DFT results

Task: estimate the derived from a calculation of effective masses (r²SCAN on HSE06's structure, without spin-orbit coupling) result for Ba2LuNbO6 (space group Fm-3m).
Answer: electron–hole mass asymmetry at the r²SCAN level (larger mean mass divided by smaller) 2.51

Task: estimate the derived from a calculation of effective masses (r²SCAN on HSE06's structure, without spin-orbit coupling) result for KLuZnSe3 (space group Cmcm).
Answer: electron–hole mass asymmetry at the r²SCAN level (larger mean mass divided by smaller) 1.49

Task: estimate the derived from a calculation of effective masses (r²SCAN on HSE06+D3's structure, without spin-orbit coupling) result for LuI$_{3}$ (space group R-3, no. 148).
Answer: electron–hole mass asymmetry at the r²SCAN level (larger mean mass divided by smaller) 1.30